Calculated properties

compound; space group; system; functional; lowest optical phonon at the zone centre (negative if imaginary) [cm⁻¹]
InBi intermetallic; P4/nmm; [100]–[001] shear strain: +1.5%; HSEsol; 42.79
Mg2NiAu intermetallic; Fm-3m; -; vdW-DF2; 93.29
Ga3SbN3As; P3m1; -; MACE-MPA-0 (machine-learned potential); -29.52
HfWCu intermetallic; P4/nmm; -; GGA-PBEsol; 76.09